When spinel Y₂CdSe₄ is calculated with r²SCAN, the energy of formation is -1.78 eV/atom.

We ran r²SCAN+rVV10 on orthorhombic CuIn₃₂As₇P₂₄ [Cmm2] and found that its energy of formation is -0.30 eV/atom.